DFT results

r²SCAN+rVV10 run on ferroelectric KH2AsO4 finished: formation enthalpy = -1.51 eV per atom; vs experiment: KH2AsO4 (I-42d): formation enthalpy = -1180.7 kJ/mol (298 K)
r2SCAN run on Mn3Fe3Ge2 (space group P-6m2) finished: formation enthalpy = -0.04 eV per atom
r2SCAN run on La3GaC (space group Pm-3m) finished: formation enthalpy = -0.35 eV per atom
r2SCAN run on LuScTa2O8 (space group P2) finished: formation enthalpy = -3.49 eV per atom